Simulation summary

Q: What does DFT (LDA) give for a thin (100)-oriented layer of Na<sub>3</sub>H<sub>2</sub>I (thickness ≈ 9 Å, indices referred to the ordered cell, Ag substituted for the outermost Na)?
A: The ionization potential (IP) is 5.77 eV.

Q: What does DFT-HSE06 give for the (010) MgCdZn<sub>2</sub>Se<sub>4</sub> surface (space group Cm, No. 8) (8.2-Å-thick slab)?
A: The ionization potential (IP) is 6.46 eV.

Task: estimate the DFT (LDA) result for the (100) surface of In5GaAs2Sb4 (space group C2) (13.4 Å film).
Answer: ionization potential (IP) 4.57 eV

Task: estimate the N12 result for the (010) SrZn<sub>2</sub>F<sub>6</sub> surface (space group C2/m, No. 12) (6.0-Å-thick slab).
Answer: ionization potential (IP) 7.41 eV

Q: What does DFT-PBEsol give for the (001) CdGa<sub>2</sub>GeO<sub>6</sub> surface (space group C2/c, No. 15) (7.9-Å-thick slab)?
A: The ionization potential (IP) is 6.71 eV.

Task: estimate the DFT-PBEsol result for the (010) In<sub>4</sub>NP<sub>2</sub>As surface (space group Cm, No. 8) (10.1-Å-thick slab).
Answer: ionization potential (IP) 5.07 eV

Task: estimate the MVS result for the (001) tin dioxide surface (space group Pnma, No. 62) (16.9-Å-thick slab).
Answer: ionization potential (IP) 8.55 eV
In the lab, SnO2 (P42/mnm) shows an ionisation energy of 8.6 eV.

Q: What does DFT-HSE06 give for the (001) surface of GdLuO3 (space group Pnma) (5.6 Å film)?
A: The ionization potential (IP) is 6.32 eV.

Q: What does N12 give for the (010) Ag<sub>2</sub>SiSe<sub>3</sub> surface (space group P2<sub>1</sub>/c, No. 14) (6.9-Å-thick slab)?
A: The ionization potential (IP) is 5.21 eV.

Q: What does sX-LDA give for the (11-20) PbSn<sub>2</sub>S<sub>3</sub> surface (space group P-3m1, No. 164) (8.2-Å-thick slab)?
A: The ionization potential (IP) is 4.75 eV.

Q: What does DFT-r2SCAN give for the (11-20) MgCd<sub>2</sub>HgTe<sub>4</sub> surface (space group P3m1, No. 156) (4.6-Å-thick slab)?
A: The ionization potential (IP) is 5.79 eV.

Task: estimate the r2SCAN+D3(BJ) result for a sheet of LaH2I (space group P-3m1) (2 layers).
Answer: ionization potential (IP) 6.34 eV